Calculated properties

At the r2SCAN+rVV10 level, a (011) slab of Pt2CuF12 in P-1, No. 2 (F termination above F and F) shows a magnetic moment within the atomic spheres of the uppermost Cu atoms of 0.82 μB.
According to r2SCAN+U, the (010) surface of Ca2CrSbO6 in P21/c (ending in 2 O over Ca) has a magnetic moment within the atomic spheres of the uppermost Cr atoms of 2.21 μB.